Simulation summary

1. ordered KCuSe₀.₂₅S₀.₇₅ in Imm2, biaxial ε∥ = +2.4%, (010) plane: LDA (remark: doubtful: the gap is so narrow that the bands may be crossed or inverted) calculated E_gap 0.14 eV
2. Cu2Al2SeS3 in C2, +2% uniaxial strain along [010]: r2SCAN volume per atom 19.2 Å3/atom
3. zinc blende GaN in F-43m, sheared by +1.2% between the [110] and [001] axes: DD-r2SCANH calculated lowest direct bandgap 3.289 eV [measured: unstrained GaN (zinc blende, F-43m): band gap = 3.28 eV (direct)]
4. ordered Mg₀.₅Cd₀.₅S₀.₅Te₀.₅ in P3m1, +1% strain along [0001], no Poisson relaxation: WC calculated E_gap 0.51 eV
5. Ba₂CuAu in P6₃/mmc, +0.75% uniaxial strain parallel to [1-100]: CHGNet 0.3.0 (machine-learned potential) strain energy 0.137 meV/atom, σ (uniaxial, tension positive) 0.149 GPa
6. Ag2Al in Cmmm: HSE06 DOS near EF (about ±0.2 eV) 0.247 states/eV per atom
7. CoBi2O6 in P-31m, +0.8% uniaxial strain along [0001]: r2SCAN+rVV10 volume per atom 12.4 Å3/atom
8. GaAl₅PAs₅ in P3m1: r2SCAN volume per atom 22.5 Å3/atom
9. SrMgS₂ in P4/mmm: HSE06 crystallographic density Dx 3.160 g cm⁻³, average nearest-neighbour interatomic distance 2.844 angstrom, a-axis lattice constant 4.033 angstrom, cell parameter along the c axis 5.688 angstrom, mean bond length between the Sr site and its 6 nearest neighbours 2.849 angstrom
10. AlB2-type TaB₂, -3% uniaxial strain parallel to [11-20]: r2SCAN a-axis lattice constant 3.068 angstrom, cell parameter along the c axis 3.357 angstrom, crystallographic density Dx 12.49 g cm⁻³, average nearest-neighbour interatomic distance 1.969 angstrom, shortest bond length from B to its first coordination sphere 1.743 angstrom, largest B–ligand distance in the first coordination shell 1.786 angstrom [measured: unstrained TaB2 (hexagonal, P6/mmm): a = 3.088, c = 3.226 Å, density = 12.54 g/cm³ (theoretical density)]
11. PtZn₂Ge in P6₃/mmc: PET-OMat-S (machine-learned potential) lowest zone-center optical phonon frequency (negative if imaginary) 38.60 1/cm
12. Mg₃VRh₄ in P4/mmm: r2SCAN crystallographic density Dx 7.795 g cm⁻³, average nearest-neighbour interatomic distance 2.625 angstrom, a-axis lattice constant 4.295 angstrom, cell parameter along the c axis 6.184 angstrom, mean bond length between the V site and its 8 nearest neighbours 2.602 angstrom
13. Sr₂MnZnO₂S₂ in Cm: PBEsol net magnetic moment μ 0.00 μ_B/atom
14. Po₃Se₂S₄ in P1: rVV10 electron effective mass m* 0.20 m₀
15. Hf3TiP4 in P3m1: LDA DOS near EF (about ±0.2 eV) 0.270 states/eV per atom
16. ordered LiMg₀.₅Zn₀.₅As in P-4m2: BLYP volume per atom 19.7 Å3/atom